| Formula | Symmetry | Method | Average distance from the Ta site to its 10 nearest neighbors [Å] |
|---|---|---|---|
| TaGeSi | C2/m | r2SCAN | 2.734 |
| TaWGe2Si2 | Cm | r2SCAN | 2.709 |